Calculated properties

With TM, we obtain for HfTiSi in P4/nmm (+2.4% [110] uniaxial strain) a theoretical energy band gap of 0.00 eV.